optB88-vdW//rev-vdW-DF2 predicts that Si3H8 adsorbed on Si-terminated CoSi2(111) precovered with 3.4 acac per nm² (1.49 nm² cell, acac: acetylacetonate) (remark: the same calculation in rev-vdW-DF2 missed its lab check on clean surfaces; the layer has a lower arrangement that the search missed; the clean surface's cell may differ in width) has a coverage-induced change in adsorption energy from the clean surface (positive if weaker) of 0.12 eV. PBEsol predicts that a single Au adatom at a B step (with a triangular microfacet) of Os(0001) (remark: the same calculation in r2SCAN+rVV10 missed its lab check on metal adatoms) has an E_ads at the step foot (vs. free atom, negative = bound) of -4.207 eV. r2SCAN-D4/SMD//B3LYP-D4 gives the aqueous cleavage, by acid hydrolysis with H₃O⁺, of the Y-O bond of Y(OH)₂(H₂O)-OSi(OH)₃ in a cluster model of yttrium silicate (with 3 extra water molecules treated explicitly, 1 mol L⁻¹ etchant, via hydrolysis) (remark: this method missed its lab check; the metal has fewer neighbors than in many solids, so may react far more easily than its film; the metal may hold too few waters; ωB97M-V's barriers on metals are below measured ones; forms with a further bridge, which can be much lower, were left out) a Gibbs free energy barrier at 25 °C (largest rise from the reactants or any preceding minimum) of 45.8 kJ/mol and a base-10 logarithm of the per-bond Eyring rate in s⁻¹ at 25 °C and an etchant concentration of 1 mol L⁻¹ of 4.8. PBEsol ΔSCF on r2SCAN+rVV10 geometries predicts that a surface Si atom (bonded to 4 Ni and Si, and to Hf of the adsorbate; 0.2 Å above the adsorbate-free surface's top heavy atom) beside intact adsorbed Hf(NMe2)4 on clean (010)-oriented NiSi surface (Pnma convention, b shorter than a and c) (coverage 0.44 × 10¹⁴ cm⁻²) (remark: its lab check passed, but had no case like this; the thin slab distorts; the surface is metastable, as it has a lower form; partly dissociated, with a bond stretched by over 18%) has a Si 2p3/2 core-level binding energy relative to EF (calibrated against one experimental peak) of 98.95 eV and a Si 2p3/2 core-level shift with respect to the substrate line of -0.82 eV.